With r²SCAN (on a learned potential's structures, which DFT didn't relax again where its forces were small, with any size correction from that potential's own relaxations), we obtain for NaMnF4 in P21/c (ion: F, by: vacancy, directions: 3) a migration barrier Em for 3D F diffusion by the vacancy mechanism of 1.372 eV.
With r²SCAN (on a learned potential's structures, which DFT didn't relax again where its forces were small, with any size correction from that potential's own relaxations), we obtain for dirubidium pentafluoroaluminate in P4/mmm a migration barrier Em for 3D F diffusion by the vacancy mechanism of 1.524 eV.
Calculations on elpasolite (dipotassium sodium aluminum hexafluoride) with r²SCAN (on a learned potential's structures, which DFT didn't relax again where its forces were small, with any size correction from that potential's own relaxations) yield a migration barrier Em for 3D F diffusion by the vacancy mechanism of 1.077 eV.